DFT results

compound, space group, theory, density of states at the Fermi level [per eV per atom]
TaNi4Ga3, R-3m, r²SCAN, 0.54
ScPtBi, F-43m, r²SCAN, 0.008
ScMgAl2, P4/mmm, r²SCAN, 0.30
LaIr2SnP, P4/nmm, r²SCAN, 0.33
La2PtAuZn4, Amm2, r²SCAN, 0.50
Co4Ni7Cu, P-3m1, r²SCAN, 0.93
Y3Ga3Al, C2/m, r²SCAN, 0.39
Sr3Pd6Al2, Im-3m, r²SCAN, 0.40
ScTiAu4Ga2, P4/mmm, r²SCAN, 0.31
YCo5P2, Immm, r²SCAN, 0.53
Hf6CoP2, P-62m, r²SCAN, 0.57
Sr5PdAu2, I4/mcm, r²SCAN, 0.63
Sr2NiZn3Ga4, P-4m2, r²SCAN, 0.48
Ba2Pd4CuSn3, P-4m2, r²SCAN, 0.51
Dy5Ru19P12, P-62m, r²SCAN, 0.42
La2Ir4SnSi3, P-4m2, r²SCAN, 0.42
CoIr, P-6m2, r²SCAN, 0.72
W7Mo, Im-3m, r²SCAN, 0.38
Ag3F4, I4/mmm, r²SCAN, 0.57
HfNb2Mo8, C2/m, r²SCAN, 0.49
Zr4SiN2, Cmcm, r²SCAN, 0.42
Pr2Zn17, R-3m, r²SCAN, 0.20
ScTiRh2, P4/mmm, r²SCAN, 0.93
NiAu5Zn4, P4/mmm, r²SCAN, 0.32